DFT results

At the r2SCAN level, cubic Dy3S4 (I-43d) (remark: 4f moments left out) shows a net spin moment of 0.00 μB per atom.
According to vdW-DF3-opt2, PbBiAsTe (Pmm2) has a net spin moment of 0.00 μB per atom.
According to r2SCAN, cubic CuKO3 (Pm-3m) has a net spin moment of 0.41 μB per atom.
According to r2SCAN, rhombohedral TiLi3S3Br (R3m) has a net spin moment of 0.00 μB per atom.
At the PBE+D3 level, rhombohedral ordered SbBr1.5Cl1.5 (R3) shows a net spin moment of 0.00 μB per atom.
At the r2SCAN level, orthorhombic TiAlCsO4 (Imm2) shows a net spin moment of 0.00 μB per atom.
According to r2SCAN, PbNb2O6 (C2/c) has a net spin moment of 0.00 μB per atom.
At the r2SCAN+rVV10 level, monoclinic In4SiS4 (Cc) shows a net spin moment of 0.00 μB per atom.
At the r2SCAN level, tetragonal BeScSi (P4/nmm) shows a net spin moment of 0.00 μB per atom.
At the r2SCAN+D3 level, trigonal AlCaTeBr3 (P3m1) shows a net spin moment of 0.00 μB per atom.
At the r2SCAN level, half-Heusler SnNiZr (F-43m) shows a net spin moment of 0.00 μB per atom.
At the r2SCAN level, orthorhombic Tl2Te3 (Pbam) shows a net spin moment of 0.00 μB per atom.
According to r2SCAN+D4, monoclinic MoHgO4 (P2/c) has a net spin moment of 0.00 μB per atom.
At the r2SCAN level, cubic AlAc2LuO6 (Fm-3m) shows a net spin moment of 0.00 μB per atom.
According to PBEsol, CsAcO2 (R3m) has a net spin moment of 0.00 μB per atom.
At the r2SCAN level, tetragonal TaScMg2N4 (I-4m2) shows a net spin moment of 0.00 μB per atom.
According to r2SCAN, monoclinic CsTi2P3O10F4 (P2/c) has a net spin moment of 0.00 μB per atom.
At the r2SCAN+rVV10 level, rhombohedral InRb3P2 (R-3m) shows a net spin moment of 0.00 μB per atom.
According to r2SCAN+rVV10, tetragonal In2MgSe4 (I-4) has a net spin moment of 0.00 μB per atom.
At the PBEsol level, ferroelectric TaLiO3 (R3c) shows a net spin moment of 0.00 μB per atom.
At the PBEsol level, orthorhombic PtSrNa (Pnma) shows a net spin moment of 0.00 μB per atom.
According to r2SCAN, tetragonal ThZrCN4 (P4mm) has a net spin moment of 0.00 μB per atom.
At the r2SCAN level, RbCuS4 (C2/c) shows a net spin moment of 0.00 μB per atom.
At the r2SCAN level, Mo2Os (Cmcm) shows a net spin moment of 0.00 μB per atom.
According to r2SCAN+rVV10, tetragonal InLiPo2 (I-42d) has a net spin moment of 0.00 μB per atom.
At the r2SCAN+rVV10 level, monoclinic Zn14As2S17 (Cm) shows a net spin moment of 0.00 μB per atom.
According to r2SCAN, tetragonal Ag2Sr3O4Cl2 (I4/mmm) has a net spin moment of 0.00 μB per atom.
At the r2SCAN level, tetragonal Pd2ThSi2 (I4/mmm) shows a net spin moment of 0.00 μB per atom.
At the r2SCAN level, hexagonal Tl7Pd3 (P63mc) shows a net spin moment of 0.00 μB per atom.
According to r2SCAN+rVV10, Ca4Bi2O (I4/mmm) has a net spin moment of 0.00 μB per atom.
At the r2SCAN level, SrZrV2O8 (I-4) shows a net spin moment of 0.00 μB per atom.
At the PBEsol level, tetragonal Al2MgS4 (I-42m) shows a net spin moment of 0.00 μB per atom.